compound	functional	remark	result
diffusive transport of ruthenium along the Σ3[1-10](111) symmetric tilt GB in iridium (fcc)	PBEsol	the same calculation in r2SCAN missed its lab check	Ea along [1-10], with any defect formation energy included 4.11 eV; Ea along [11-2], with any defect formation energy included 4.11 eV
boundary diffusion of Mo in hcp Ru along the (10-11)[1-210] symmetric tilt boundary	RPBE	the same calculation in r2SCAN missed its lab check	Ea along [1-210], with any defect formation energy included 3.64 eV; Ea along [10-1-2], with any defect formation energy included 4.29 eV; activation energy in the easiest direction minus the bulk value -1.26 eV; effective boundary activation energy with segregation, Qgb + E_seg, minus the bulk activation energy (lowest-Q direction) -1.47 eV
Cl diffusion along the Σ17 (410)[001] symmetric tilt grain boundary in fcc Cu	RPBE	the same calculation in r2SCAN missed its lab check; may depend on the cell's width	Ea along [001], with any defect formation energy included 1.09 eV; activation energy in the easiest direction minus the bulk value -0.16 eV; effective boundary activation energy with segregation, Qgb + E_seg, minus the bulk activation energy (lowest-Q direction) -1.55 eV
volume diffusion of hafnium in rhodium	r2SCAN	this method missed its lab check	total activation energy for diffusion 3.54 eV